Calculated properties

1. Ba8HfIr4Ta3O24 in Pm-3m, cubic: r²SCAN cell volume per atom 13.4 A^3/atom
2. Ta2Mo16H3Te24 in P-1, triclinic: r²SCAN bulk elastic modulus 38 GPa
3. NaLa4Pd15 in R-3m, rhombohedral: r²SCAN theoretical density 10.00 g/cm^3, E_hull (compound itself excluded from the hull) 31 meV per atom, energy of cohesion 4.58 eV/atom, DOS(EF) 0.30 per eV per atom
4. CoOsSiP7 in Pc, monoclinic: r²SCAN E_f -0.37 eV/atom